Calculated properties

Within r²SCAN+rVV10//rev-vdW-DF2, the reaction MoO2Cl2* + Al* → MoO2Cl* + AlCl* on Mo(321) precovered with 5.4 Al per nm² (1.11 nm² cell) (remark: the same calculation in rev-vdW-DF2 missed its lab check on clean surfaces' barriers; it may split as it lands) is found to have a transition-state energy relative to the separately adsorbed reactants of 0.51 eV.